Calculated properties

Compound, Symmetry, Theory, Result
MgO4SiV, Imma, r2SCAN+U, highest magnetic moment on any atom 2.14 μB; magnetization 0.00 T; ferromagnetic stabilization energy relative to the lowest competing magnetic order -238 meV per magnetic atom
NaCoO2, Pna21, r2SCAN+U, heat of formation -1.41 eV atom⁻¹
B4CO4, Cmc21, r²SCAN, D_calc 3.08 g cm⁻³; formation energy ΔEcp relative to the most competing phases 88 meV/atom; cohesive energy Ec 6.68 eV atom⁻¹
Na3HgF5, Cmmm, r²SCAN, D_calc 4.83 g cm⁻³; formation energy ΔEcp relative to the most competing phases 56 meV/atom; cohesive energy Ec 3.35 eV atom⁻¹